HSE06 gives a zirconium–vacancy defect pair (Zr_Hf–V_Hf) in monoclinic HfO2 (P21/c) (remark: the host may rearrange around Zr_Hf–v_Hf(-1)) a net spin moment at charge -1 of 1 μB. r²SCAN+rVV10 with HSE06 band edges gives lithium incorporated on the magnesium sublattice (Li_Mg) in MgCdSe2 (R3m) (remark: further charges may be stable) a (0/-) thermodynamic transition level above the valence band edge of 0.48 eV and a (0/-) thermodynamic transition level below the conduction band edge of 1.83 eV. HSE06 predicts that N on O's site in kermesite (Sb2OS2) (P-1) (site 2i at 0.07 0.91 0.07) has a (3+/2+) thermodynamic transition level above the valence band edge of 0.23 eV and a (3+/2+) thermodynamic transition level below the conduction band edge of 1.73 eV. r2SCAN predicts that the (010) surface of YMg10Ag2 (Fmmm) (ending in half a plane of Ag over 2 Mg) has an Ag surface-atom displacement along the outward normal, referenced to the slab center of -0.50 Å. HSE06 gives silicon incorporated on the aluminum sublattice (Si_Al) in InAlTe3 (Cc) a (+/0) thermodynamic transition level above the valence band edge of 1.26 eV, a (+/0) thermodynamic transition level below the conduction band edge of 0.35 eV, a (0/-) thermodynamic transition level above the valence band edge of 1.26 eV and a (0/-) thermodynamic transition level below the conduction band edge of 0.35 eV. r²SCAN+rVV10 with HSE06 band edges predicts that a palladium-site vacancy (V_Pd) in PdGeO4 (C2/m) has a (2+/+) thermodynamic transition level above the valence band edge of 0.32 eV, a (2+/+) thermodynamic transition level below the conduction band edge of 2.79 eV, a (+/0) thermodynamic transition level above the valence band edge of 1.19 eV, a (+/0) thermodynamic transition level below the conduction band edge of 1.92 eV, a (0/-) thermodynamic transition level above the valence band edge of 1.92 eV and a (0/-) thermodynamic transition level below the conduction band edge of 1.19 eV. r2SCAN gives the (001) surface of Sr2Au3Ga4Si (P-4m2) (ending in Au over 2 Ga) a WF of 4.68 eV. r²SCAN with HSE06 band edges gives titanium incorporated on the aluminum sublattice (Ti_Al) in Ba3Al2F12 (Pnnm) a no. of unpaired electrons for defect charge +1 of 0.00, a no. of unpaired electrons for defect charge 0 of 1, a no. of unpaired electrons for defect charge -1 of 2 and a no. of unpaired electrons for defect charge -3 of 2.